First-principles data

With r2SCAN+rVV10, we obtain for P3121 IrGe4(10-11) on Fm-3m TaN(100) an ideal work of separation (W_sep) of 2.06 J m-2, a smallest cross-interface atomic separation of 2.47 Å and a contact potential V_c of 1.58 eV.
Calculations on P63/mmc SrIn2P2(0001) on Fm-3m SrF2(111), fit 3 with r2SCAN+rVV10 yield an ideal work of separation (W_sep) of 0.495 J m-2, a smallest cross-interface atomic separation of 2.20 Å and an interface dipole (ID) of 1.44 eV.
Calculations on cubic SrZrO3(110) on a monoclinic As2S3(010) substrate with r2SCAN+rVV10 yield an ideal work of separation (W_sep) of 0.699 J m-2, a smallest cross-interface atomic separation of 1.82 Å and an interface dipole (ID) of -0.991 eV.
Calculations on Fm-3m Al(111) on Immm Na2PtO2(011) with r2SCAN+rVV10 (remark: this method failed a lab check: work of separation) yield an ideal work of separation (W_sep) of 0.704 J m-2.
Calculations on the interface between Cu(111) and Sr-ended SrZrO3(101) with r2SCAN+rVV10 (remark: this method failed a lab check: a work of adhesion's change between two substrates) yield a separation work of 0.980 J m-2, a work of adhesion W_ad (at most 2γ_metal) of 0.982 J m-2 and a contact angle of 118 °.
With r2SCAN+rVV10, we obtain for cubic Al(111) on a trigonal BaMg2Bi2(0001) substrate a smallest cross-interface atomic separation of 2.83 Å and an interface dipole (ID) of 0.559 eV.
Calculations on hexagonal Zr(0001) on an orthorhombic Bi2Al4O9(100) substrate with r2SCAN+rVV10 yield a smallest cross-interface atomic separation of 2.09 Å and an interface dipole (ID) of 2.56 eV.
With r2SCAN+rVV10, we obtain for trigonal HfSe2(0001) on a hexagonal BN(0001) substrate an ideal work of separation (W_sep) of 0.309 J m-2, a smallest cross-interface atomic separation of 3.41 Å and an interface dipole (ID) of 0.237 eV.
Calculations on trigonal TiS2(0001) on a tetragonal MgF2(110) substrate with r2SCAN+rVV10 yield an ideal work of separation (W_sep) of 0.254 J m-2, a smallest cross-interface atomic separation of 2.98 Å and an interface dipole (ID) of -0.0546 eV.
With r2SCAN+rVV10 with HSE06 band edges, we obtain for the monoclinic AlNbO4(001)/orthorhombic SrV2O6(100) heterointerface a VBO (AlNbO4 relative to SrV2O6) of 2.16 eV and a CBO (AlNbO4 relative to SrV2O6) of 3.07 eV.
With r2SCAN+rVV10, we obtain for orthorhombic Cu3Al(001) on a cubic SrTiO3(110) substrate (remark: this method failed a lab check: work of separation) an ideal work of separation (W_sep) of 1.11 J m-2.
With r2SCAN+rVV10, we obtain for monoclinic MgWO4(110) on a rhombohedral InF3(10-14) substrate an ideal work of separation (W_sep) of 2.15 J m-2, a smallest cross-interface atomic separation of 1.88 Å and an interface dipole (ID) of -1.17 eV.